DFT results

PBEsol on HSE06 geometries gives Hg incorporated on the In sublattice (Hg$_{In}$) in bixbyite In$_2$O$_3$ (space group Ia-3, no. 206) (charge 0, spin 1/2, on the In site with 6 O at a mean 2.19 Å, about C2 symmetry, nucleus: Hg with 4 O at 2.13 to 2.25 Å, part of the defect, 2.13 Å from the atom with the most spin) (remark: the isotropic part lacks core polarization) an isotropic ¹⁹⁹Hg hyperfine coupling a of -1038 MHz and an axial ¹⁹⁹Hg hyperfine coupling b (A∥ = a + 2b) of -127 MHz.